DFT results

When an O atom (bonded to 1 In and 2 Ga; 3.98 Å from the defect) at interstitial H (charge -1; as a hydroxyl; nearest metals Zn at 2.1 Å, Ga at 2.3 Å, Ga at 2.5 Å, In at 2.9 Å and In at 3.2 Å) in amorphous phase of InGaZnO4 (270 K/ps quench) is calculated with DFT-r2SCAN (remark: such values missed their lab check; a learned potential made the glass; metals trap two of the electrons, and in HSE06 such forms are almost never as stable as charge +1; includes a lasting rearrangement of the glass; the sign means little, as η is near 1), the C_Q(¹⁷O) is -4.11 MHz and the electric-field-gradient (EFG) asymmetry η is 0.92.